Calculated properties

diffusion of the pair of substitutional W and a vacancy on Al sites along the Σ3 (111)[1-10] symmetric tilt grain boundary in CsCl-type IrAl; RPBE (remark: not checked against measurements); segregation energy from the same defect in bulk IrAl (negative if bound) -0.69 eV